First-principles data

TiN(001)/amorphous HfO2/TiN(001) MIM structure, interface-1 by LAK (remark: one small model of the interface; the same calculation in HSE06 failed its lab check on electron barriers) => hole barrier Φh (EF to oxide VBM) 3.55 eV
stack of monoclinic HfO2(010) between W(110) electrodes, interface-1 by r2SCAN (remark: one small model of the interface; the same calculation in HSE06 failed its lab check on electron barriers) => hole barrier Φh (EF to oxide VBM) 3.54 eV